DFT results

RPBE//rev-vdW-DF2 predicts that the dissociation of adsorbed CHCCHO into adsorbed CHCCO and H on Cu(111) (remark: not checked against measurements) has an energy of reaction with all species adsorbed separately of 0.24 eV.
r²SCAN+rVV10//rev-vdW-DF2 predicts that loss of H from the side group of cyclo[C(C(CH2)(CH3))CHCHC(CH3)CHCH]* to the surface, giving cyclo[C(C(CH)(CH3))CHCHC(CH3)CHCH]* + H*, on Ru(10-11) (remark: not checked against measurements) has an energy of reaction with all species adsorbed separately of -0.25 eV.
RPBE//rev-vdW-DF2 predicts that the reaction CH3CH* → CH2CH* + H* on Rh(211) (remark: not checked against measurements) has an energy of reaction with all species adsorbed separately of -0.09 eV.
rev-vdW-DF2//r²SCAN+rVV10 gives the reaction N-H* + MoCl5 → N-MoCl4* + HCl at a full inhibitor layer of pinacolborane (bound by HBpin + H* → BC6H12O2* + H2; 1.7 per nm²) on amorphous Si3N4 with 4.3 NH2 and 4.3 NH per nm² (1.16 nm² cell) (remark: not checked against measurements; its edge-sharing tetrahedra may be unusually reactive; one patch of a glass that a learned potential made; other bonds change too; the slab has a lower form) a reaction energy to the adsorbed products, relative to the separated reactants of -0.77 eV and a ΔE_r for non-interacting reactants going to non-interacting products of -0.25 eV.